DFT results

Compound & Symmetry & Case & Theory & Remark & Result \\
\hline
orthorhombic K$_4$Cu$_2$SbBi & Amm2, #38 & substitutional Si impurity at the Sb site, 1 out of 4 & PBEsol+D3(BJ) & doubtful: the moment doesn't fit the electron count, so bands are partly filled on this k-mesh & net μ$_{spin}$ per cell 0.833 Bohr magnetons; maximum site-projected spin moment 0.331 Bohr magnetons \\
PaCl4 & - & (001) film, about 8 Å thick, with F for the outermost Cl & r²SCAN & doubtful: the cells may be in different spin or electronic states, so their differences needn't come from the stated change & E$_{vac}$ − E$_{VBM}$ 5.6 eV \\
1T-titanium disulphide & - & two-dimensional structure, thickness of 3 layers & r²SCAN+D3(BJ) & - & CBM depth below vacuum 5.9 eV \\
tetragonal Ag$_5$Ga$_4$(100) & I4/mmm, #139 & 9.9-Å-thick slab & HSE & doubtful & work function Φ 4.1 eV \\
tetragonal BaGe$_2$As$_2$ & P4$_2$mc, #105 & substitutional Te impurity at the As site, 1 out of 16 & PBEsol+D3(BJ) & doubtful: it includes the strain energy of another functional's geometry & substitution energy E$_{sub}$ 0.1 eV \\
rock-salt tantalum(IV) carbide & Fm$\bar{3}$m, #225 & substitutional Al impurity at the Ta site, dopant: Al, 3.7% & HSE & doubtful: the cell isn't fully relaxed & density of states within about 0.4 eV of the Fermi energy 0.242 states/eV per atom \\
tetragonal Al$_2$Pd$_5$U & I4/mmm & - & TM & - & density of states within about 0.4 eV of the Fermi energy 0.695 states/eV per atom; degree of spin polarisation around E$_F$ 65.16 %; maximum site-projected spin moment 2.172 Bohr magnetons \\
monoclinic Pt$_3$Ni$_5$ & C2/m, #12 & substitutional Pb impurity at the Pt site (site 2 of 2), 1 out of 9 & GGA-PBEsol & - & length of lattice vector a 11.00 Å; lattice constant b 2.665 Å; unit-cell edge length c 8.797 Å; average bond length at the dopant site (12 nearest neighbors) 2.724 Å; change in cell volume per atom 2.219 % \\
Ga5As4Sb & I-4 & (100) surface, 18.2 Å film & LDA & - & CBM depth below vacuum 3.8 eV \\
CoNiSi & Pnma & (001) surface, 10.5 Å film & HSE & - & density of states within about 0.2 eV of the Fermi energy 0.436 states/eV per atom \\
Mg2Cd4SeTe5 & P3m1 & neutral Cd-on-Te antisite (site 2 of 5), 48-atom cell & DD-r²SCANH & - & calculated width of the largest electronic gap close to E$_F$ 0.962 eV \\
monoclinic Si$_5$CGe$_4$(010) & Cm, #8 & 3.7-Å-thick slab & LDA & - & CBM depth below vacuum 4.4 eV \\